DFT results

At the DFT-r2SCAN level, the (1 1 0) orthorhombic Pt3Sn2 surface in Pnma, #62 (8.9 Å slab) shows a work function φ of 4.73 eV.